Formula & Symmetry & System & Functional & Result \\
\hline
rhombohedral Al4NiPtRh2 & R-3m & shear strain of +1.5% between the [1-100] and [0001] directions & MACE-MPA-0 (machine-learned potential) & energy difference ΔE with respect to the unstrained lattice 0.428 meV atom⁻¹; shear stress τ 0.683 GPa \\
CdGa2O4 & P-42m & -1.2% biaxial strain in the (001) plane & r²SCAN & energy difference ΔE with respect to the unstrained lattice 1.986 meV atom⁻¹; mean in-plane stress σ_∥ (positive = tensile) -1.913 GPa \\
ScGa2AlN4 & P-4m2 & -3% biaxial strain in the (110) plane & GGA-PBEsol & energy difference ΔE with respect to the unstrained lattice 15.20 meV atom⁻¹; mean in-plane stress σ_∥ (positive = tensile) -6.917 GPa \\
monoclinic Rh10ScZr & C2/m & -0.75% strain applied along the [100] axis & PET-OMAD-S (machine-learned potential) & energy difference ΔE with respect to the unstrained lattice 0.610 meV atom⁻¹; σ (uniaxial, tension positive) -1.832 GPa \\